{"compound": "tetragonal LaVO4", "space_group": "I41/amd", "system": "V on La's site, in the growth that favours it most", "method": "r²SCAN with HSE06 band edges", "defect formation energy with EF halfway between the VBM and CBM [eV]": 2.00}
{"compound": "YZnPO", "space_group": "R-3m", "system": "N_O defect, optimal growth conditions for forming the defect", "method": "r²SCAN with HSE06 band edges", "defect formation energy with EF halfway between the VBM and CBM [eV]": -0.08}
{"compound": "perovskite YGaO3", "system": "Mg_Ga defect, optimal growth conditions for forming the defect", "method": "r²SCAN with HSE06 band edges", "defect formation energy with EF halfway between the VBM and CBM [eV]": -0.40}
{"compound": "ordered Hf0.5Ti0.5O2", "space_group": "I41/a", "system": "Ti_Hf defect, optimal growth conditions for forming the defect", "method": "r²SCAN with HSE06 band edges", "defect formation energy with EF halfway between the VBM and CBM [eV]": 0.67}
{"compound": "Sr2GaGeN", "space_group": "P21/m", "system": "O_N defect, optimal growth conditions for forming the defect", "method": "r²SCAN with HSE06 band edges", "remark": "further charges may be stable", "defect formation energy with EF halfway between the VBM and CBM [eV]": 0.75}
{"compound": "Y4N2S3", "space_group": "Pnnm", "system": "S on N's site, in the growth that favours it most", "method": "r²SCAN with HSE06 band edges", "remark": "further charges may be stable", "defect formation energy with EF halfway between the VBM and CBM [eV]": -0.05}
{"compound": "scheelite-type KTcO4", "system": "W_Tc defect, optimal growth conditions for forming the defect", "method": "r²SCAN with HSE06 band edges", "remark": "further charges may be stable", "defect formation energy with EF halfway between the VBM and CBM [eV]": 1.62}
{"compound": "Sr6CaHf(BO3)6", "space_group": "R-3", "system": "Al_Hf defect, optimal growth conditions for forming the defect", "method": "r²SCAN with HSE06 band edges", "remark": "further charges may be stable", "defect formation energy with EF halfway between the VBM and CBM [eV]": -1.18}
{"compound": "BaHI3O9", "space_group": "P21/c", "system": "K_Ba defect, Δμ from equilibrium with the host's decomposition products", "method": "r²SCAN with HSE06 band edges", "defect formation energy with EF halfway between the VBM and CBM [eV]": -0.12}
{"compound": "ZnBeSi2N4", "space_group": "I-4", "system": "Al_Zn defect, optimal growth conditions for forming the defect", "method": "r²SCAN with HSE06 band edges", "defect formation energy with EF halfway between the VBM and CBM [eV]": -0.47}
{"compound": "La6MoO12", "space_group": "R-3", "system": "Zr_La defect, optimal growth conditions for forming the defect", "method": "r²SCAN with HSE06 band edges", "remark": "further charges may be stable", "defect formation energy with EF halfway between the VBM and CBM [eV]": 0.00}
{"compound": "BaAl(BO3)F2", "space_group": "P-62c", "system": "Eu_Ba defect, optimal growth conditions for forming the defect", "method": "r²SCAN with HSE06 band edges", "remark": "further charges may be stable", "defect formation energy with EF halfway between the VBM and CBM [eV]": 0.50}
{"compound": "BaTiO3", "space_group": "Amm2", "system": "Tb on Ba's site, in the growth that favours it most", "method": "r²SCAN with HSE06 band edges", "remark": "further charges may be stable; By its imaginary polar vibration the perfect crystal would distort at 0 K, and these numbers are for the undistorted form", "defect formation energy with EF halfway between the VBM and CBM [eV]": -1.05}
{"compound": "C", "space_group": "Fd-3m", "system": "Ce on C's site, in the growth that favours it most", "method": "r²SCAN with HSE06 band edges", "defect formation energy with EF halfway between the VBM and CBM [eV]": 18.81}
{"compound": "LuBiO3", "space_group": "Pnma", "system": "Pb_Bi defect, optimal growth conditions for forming the defect", "method": "r²SCAN with HSE06 band edges", "defect formation energy with EF halfway between the VBM and CBM [eV]": -0.23}
{"compound": "ilmenite-type CaSnO3", "system": "N_O defect, optimal growth conditions for forming the defect", "method": "r²SCAN with HSE06 band edges", "defect formation energy with EF halfway between the VBM and CBM [eV]": 3.32}